First-principles data

| Crystal | Space group | Case | Theory | Result | experiment |
|---|---|---|---|---|---|
| beta-silicon nitride | P63/m | -2.4% biaxial strain in the (0001) plane | PBEsol | lattice parameter a 7.442 Å; c lattice constant 2.945 Å; theoretical density 3.299 g/cm3; ⟨dNN⟩ 1.709 Å; shortest Si–X distance (X in the first shell) 1.704 Å; first-shell Si bond distance (max.) 1.729 Å | unstrained Si3N4 (β, P63/m): a = 7.595 Å, density 3.2 g/cm³ (whisker) |
| InVP2Br2 | P-6m2 | -3% uniaxial strain along [1-100] | PBE+D3(BJ) | lattice parameter a 3.602 Å; c lattice constant 11.76 Å; theoretical density 4.757 g/cm3; ⟨dNN⟩ 2.594 Å; shortest V–X distance (X in the first shell) 2.373 Å; first-shell V bond distance (max.) 2.391 Å | - |
| hexagonal SbAgSn2Al2 | P-6m2 | - | PBE | lattice parameter a 4.981 Å; c lattice constant 6.438 Å; theoretical density 6.254 g/cm3; ⟨dNN⟩ 2.920 Å; shortest Sb–X distance (X in the first shell) 2.876 Å; first-shell Sb bond distance (max.) 3.348 Å | - |
| Ti2SiGe | Pmmm | +0.75% biaxial strain in the (001) plane | PBEsol | lattice parameter a 3.658 Å; cell length b 3.800 Å; c lattice constant 4.307 Å; theoretical density 5.449 g/cm3; ⟨dNN⟩ 2.637 Å; shortest Si–X distance (X in the first shell) 2.637 Å | - |
| trigonal Ba2MnSnO6 | P-3m1 | +1% uniaxial strain along [0001] | PBE | lattice parameter a 5.891 Å; c lattice constant 5.326 Å; theoretical density 5.647 g/cm3; ⟨dNN⟩ 2.140 Å; shortest Sn–X distance (X in the first shell) 2.112 Å; first-shell Sn bond distance (max.) 2.112 Å | - |
| orthorhombic Ta2NbN3 | Imm2 | Imm2 order with 50% unlike pairs | PBEsol | lattice parameter a 2.928 Å; cell length b 17.21 Å; c lattice constant 5.073 Å; theoretical density 12.91 g/cm3; ⟨dNN⟩ 2.213 Å | - |
| trigonal MgZn5O6 | P31m | - | PBE | lattice parameter a 5.694 Å; c lattice constant 5.285 Å; theoretical density 5.004 g/cm3; ⟨dNN⟩ 1.996 Å; shortest Mg–X distance (X in the first shell) 1.984 Å; first-shell Mg bond distance (max.) 1.993 Å | - |
| trigonal ZrTaWN3 | P3m1 | at 10 GPa | r2SCAN | lattice parameter a 3.108 Å; c lattice constant 7.608 Å; theoretical density 13.00 g/cm3; ⟨dNN⟩ 2.170 Å; shortest W–X distance (X in the first shell) 2.138 Å; first-shell W bond distance (max.) 2.205 Å | - |
| orthorhombic FeCoPtNi | Pmmm | - | PBEsol | lattice parameter a 3.591 Å; cell length b 3.615 Å; c lattice constant 3.695 Å; theoretical density 12.76 g/cm3; ⟨dNN⟩ 2.548 Å | - |
| Sb2Se2Te | R-3m | - | PBE+D3(BJ) | lattice parameter a 4.109 Å; c lattice constant 28.57 Å; theoretical density 6.308 g/cm3; ⟨dNN⟩ 2.880 Å; shortest Te–X distance (X in the first shell) 3.133 Å; first-shell Te bond distance (max.) 3.133 Å | a = 4.115 Å (tetradymite type) |
| orthorhombic Ba4HfCr3O12 | Cmmm | - | PBE+U | lattice parameter a 7.980 Å; cell length b 16.05 Å; c lattice constant 4.099 Å | - |
| hexagonal aluminum monoxycarbide | P-6m2 | at 3 GPa | PBEsol | lattice parameter a 3.433 Å; c lattice constant 4.050 Å; theoretical density 3.294 g/cm3; ⟨dNN⟩ 1.982 Å; shortest Al–X distance (X in the first shell) 1.982 Å; first-shell Al bond distance (max.) 2.025 Å | Al2CO (wurtzite, P63mc) at ambient pressure: density 3.09 g/cm³ (X-ray density) |
| NiAs-type iron(II) selenide | - | - | PBE | lattice parameter a 3.836 Å; c lattice constant 5.028 Å | a = 3.617, c = 5.88 Å (NiAs type) |
| tetragonal ScSbGe2Te2 | P4mm | -1% biaxial strain in the (001) plane | PBEsol | lattice parameter a 3.875 Å; c lattice constant 9.155 Å; theoretical density 6.852 g/cm3; ⟨dNN⟩ 2.892 Å; shortest Ge–X distance (X in the first shell) 2.740 Å; first-shell Ge bond distance (max.) 2.941 Å | - |
| rhombohedral MgNiFe4O8 | R3m | - | r2SCAN | lattice parameter a 5.971 Å; c lattice constant 14.50 Å; theoretical density 4.834 g/cm3; ⟨dNN⟩ 1.954 Å; shortest O–X distance (X in the first shell) 1.911 Å; first-shell O bond distance (max.) 2.080 Å | - |
| rhombohedral ordered Rb0.5Li0.5TaO3 | R32 | at 20 GPa | PBEsol | lattice parameter a 5.314 Å; c lattice constant 13.50 Å; theoretical density 8.304 g/cm3; ⟨dNN⟩ 2.014 Å; shortest Rb–X distance (X in the first shell) 2.511 Å; first-shell Rb bond distance (max.) 2.803 Å | - |